Simulation summary

Calculations on MgCs<sub>2</sub>BrClI<sub>2</sub> (Immm) with LDA yield a lowest ω<sub>opt</sub>(Γ) (< 0 if imaginary) of 32.36 cm^-1, an average ε<sub>∞</sub> of 3.510 and an orientationally averaged refractive index in the long-wavelength limit of 1.873.

Calculations on Ir (R-3m) with TM yield a calculated band-gap energy of 0.00 eV. In experiments on Ir (phase not stated), the band gap is 0 eV (metallic, no gap).

With r²SCAN, we obtain for ZnCd<sub>3</sub>Mg<sub>2</sub>Te<sub>6</sub> (P-4m2) a lowest ω<sub>opt</sub>(Γ) (< 0 if imaginary) of 27.55 cm^-1, a Tr(κ<sub>L</sub>)/3 at 300 K of 5.058 W/mK, a κ<sub>lat</sub> ⊥ c at 300 K of 5.564 W/mK, a c-axis lattice thermal conductivity at 300 K of 4.046 W/mK and a mean κ<sub>lat</sub> of the monoisotopic crystal at T = 300 K of 5.168 W/mK.

With WC, we obtain for ZnPdY<sub>2</sub>O<sub>6</sub> (R-3) an average volume per atom of 11.6 Å3/atom.